We ran r²SCAN+SOC on a (001)-oriented surface of BaIrP (#64) (7.7 Å film) and found that its electron affinity is 3.77 eV.
We ran DFT-PBEsol on a (11-20)-oriented surface of ZrPd2O6 (#162) (10.2 Å film) and found that its electron affinity is 6.40 eV.
When a (010)-oriented surface of KCl2 (#12) (6.5 Å film) is calculated with HSE12, the electron affinity is 2.37 eV.
When a (110)-oriented surface of Ga3PAs2 (#20) (10.6 Å film) is calculated with DFT-r2SCAN, the electron affinity is 4.00 eV.
When a (110)-oriented surface of Rb2KCoH6 (#225) (11.7 Å film) is calculated with r²SCAN+rVV10, the electron affinity is 1.28 eV.
When a (001)-oriented surface of Y2PbTe4 (#12) (6.8 Å film) is calculated with DFT (LDA), the electron affinity is 5.31 eV.
When the (110) surface of NaBaHgBi (F-43m) (14.1 Å film) is calculated with PBEsol+D3(BJ), the electron affinity is 3.06 eV.
We ran DFT-r2SCAN on a (010)-oriented surface of SrAuSbTe3 (#11) (4.4 Å film) and found that its electron affinity is 4.09 eV.
We ran DFT-HSE06 on a (10-10)-oriented surface of BaGdO3 (#167) (5.3 Å film) and found that its electron affinity is 3.54 eV.
When a N atom occupying an O lattice site (N_{O}) in a sheet of TeO3 (1 in 24) is calculated with DFT-r2SCAN, the electron affinity is 6.94 eV.
When a (001)-oriented surface of Ba3Si2As4 (#15) (9.7 Å film) is calculated with DFT-r2SCAN, the electron affinity is 2.78 eV.
We ran DFT-r2SCAN on a (10-11)-oriented surface of 4H-Ge (7.6 Å film, hydrogen-capped) and found that its electron affinity is 3.36 eV.